DFT results

Ti on the Hf site neighboring Y on the Hf site (Ti_{Hf}–Y_{Hf}) in monoclinic hafnium oxide (charge 0, spin 1/2, about C1 symmetry, nucleus: O with 3 Hf at 2.04 to 2.15 Å, 2.69 Å from the atom with the most spin) was studied in r2SCAN on HSE06 geometries (remark: a lower, rearranged state exists; in a test radical the isotropic part was over 25% off the all-electron value), where its ¹⁷O isotropic hyperfine coupling constant equals -6.76 MHz and its anisotropic ¹⁷O hyperfine coupling constant b (A∥ = a + 2b) equals -7.36 MHz. Ni on the La site (Ni_{La}) in hexagonal lanthanum oxide [P-3m1] (charge -2, spin 1/2, about C1 symmetry, nucleus: O with 1 Ni at 1.94 Å and 3 La at 2.37 to 2.43 Å, 1.94 Å from the atom with the most spin, mean of 2 alike) was studied in r2SCAN on HSE06 geometries (remark: in a test radical the isotropic part was over 25% off the all-electron value), where its ¹⁷O isotropic hyperfine coupling constant equals -4.23 MHz and its anisotropic ¹⁷O hyperfine coupling constant b (A∥ = a + 2b) equals -3.64 MHz. Within DD-PBE0 on HSE06 geometries, Mn on Zr's site in monoclinic ZrO2 [P21/c] (charge +2, spin 1/2, about C1 symmetry, nucleus: O with 1 Mn at 1.87 Å and 2 Zr at 2.10 Å, 1.87 Å from the atom with the most spin) (remark: the ground state is unsure; may be spin-contaminated) is found to have a ¹⁷O isotropic hyperfine coupling constant of 1.88 MHz, an anisotropic ¹⁷O hyperfine coupling constant b (A∥ = a + 2b) of 13.2 MHz, a CQ(¹⁷O) of -4.33 MHz and a spin density integrated over the atom's Voronoi cell of -0.022 electrons. Hf on the Al site neighboring N on the O site (Hf_{Al}–N_{O}) in alpha-alumina (charge -1, spin 1/2, about C1 symmetry, nucleus: O with 3 Al at 1.81 to 1.94 Å and 1 Hf at 2.07 Å, 2.07 Å from the atom with the most spin) was studied in r2SCAN on HSE06 geometries (remark: in a test radical the isotropic part was over 25% off the all-electron value), where its ¹⁷O isotropic hyperfine coupling constant equals -3.66 MHz and its anisotropic ¹⁷O hyperfine coupling constant b (A∥ = a + 2b) equals -6.74 MHz.